Computed values

- I-covered CoSi2(111), Si-Co-Si trilayer terminated (0.9 I per nm², starting from the bare surface), cell area 1.10 nm²: r2SCAN+rVV10 (remark: from a provisional projection) mean ICOHP of the intact back bonds to Si before the modification (surface Co bonded to 1 I of the added atoms) -2.06 eV, mean ICOHP of the intact back bonds to Si after the modification (surface Co bonded to 1 I of the added atoms) -1.84 eV